formula	symmetry	case	method	remark	result
As1 In3 Sb2	C2/m	P-on-Sb substitution (next to 5 In and 1 Sb), on 1 of 8 sublattice sites	hybrid DFT (HSE06)	-	DOS within ~0.4 eV of EF 0.270 states/eV per atom
Ag2 Mg1 Se4 Te1	Imma	-	PET-OMat-S (machine-learned potential)	without LO-TO splitting	ω_max(Γ) 221 cm⁻¹
Ag1 Au1 La6 O12	C2/m	-	hybrid DFT (HSE06)	-	calculated energy gap 2.53 eV
As1 S1 Sc1	P4/nmm	neutral S-on-As antisite, relative to the pure elements, supercell of 48 atoms	DFT (r2SCAN)	doubtful	formation enthalpy 0.04 eV